First-principles data

## NH adlayer on Al-terminated Ni2Al3(10-11), in-plane cell area 1.21 nm²
optB88-vdW//rev-vdW-DF2 results
remark: not checked against measurements; the surface itself rearranges; lies above a mixture of thinner and denser layers in rev-vdW-DF2
mean formation energy per adsorbate (11.6 per nm², against NH3(g) and H2(g)): -1.02 eV